Formula & Space group & System & Method & Remark & Result \\
\hline
SmIr3P & I4mm & (112) surface & RPBE & - & H adsorption energy (RPBE) -0.645 eV; ΔE_CO* (RPBE) -2.03 eV; RPBE ΔΔE_ads (H − CO) 1.39 eV \\
Co3AlSi5 & C2/c & (11-2) surface plane & RPBE & - & H adsorption energy (RPBE) -0.487 eV; ΔE_CO* (RPBE) -1.46 eV; RPBE ΔΔE_ads (H − CO) 0.97 eV \\
HgZnO2 & C2/c & (101) surface & RPBE & relaxed again to a b axis 27% longer than its try's & H adsorption energy (RPBE) -0.39 eV \\
ZrNiIr & Imma & slab: large & RPBE & - & H adsorption energy (RPBE) -0.933 eV \\
Zr3BN & Cmcm & - & RPBE & - & H adsorption energy (RPBE) -1.177 eV \\
MnCo7 & Fm-3m & (111) surface plane & RPBE & - & H adsorption energy (RPBE) -0.49 eV; O adsorption energy (RPBE) -0.30 eV; difference in energy of adsorption (H minus O) at the GGA-RPBE level -0.19 eV \\
Mo6Co7 mu phase & - & (0001) surface plane & RPBE & - & H adsorption energy (RPBE) -0.68 eV; S adsorption energy (RPBE) -2.759 eV; difference in energy of adsorption (H minus S) at the GGA-RPBE level 2.08 eV \\
MgRu2O6 & P42/mnm & (110) surface plane & RPBE & - & H adsorption energy (RPBE) -1.752 eV \\
Ta6Mo5Fe & Immm & (001) surface plane & RPBE & - & H adsorption energy (RPBE) -0.80 eV \\
Nd2AlGe6 & C2/m & (001) surface & RPBE & - & H adsorption energy (RPBE) 0.13 eV \\
Zr2B & R-3m & (0001) surface plane & RPBE & - & H adsorption energy (RPBE) -1.053 eV \\
AgGeSiP3 & Cm & (010) surface & RPBE & - & H adsorption energy (RPBE) -0.18 eV \\
Ho2TaPt9 & P4/mmm & (113) surface plane & RPBE & - & H adsorption energy (RPBE) -0.68 eV \\
LiZn12 & I4/mmm & (101) surface plane & RPBE & relaxed again to a volume 10% larger than its try's & H adsorption energy (RPBE) -0.06 eV; ΔE_OH* (RPBE) -0.74 eV; RPBE ΔΔE_ads (H − OH) 0.69 eV \\
U2C2Se & C2/c & (101) surface plane, slab: large & RPBE & - & H adsorption energy (RPBE) 0.23 eV; ΔE_CH3* (RPBE) 0.60 eV; RPBE ΔΔE_ads (H − CH3) -0.37 eV \\
CaY & R-3m & (0001) surface & RPBE & - & H adsorption energy (RPBE) -0.75 eV; O adsorption energy (RPBE) -2.90 eV; difference in energy of adsorption (H minus O) at the GGA-RPBE level 2.15 eV \\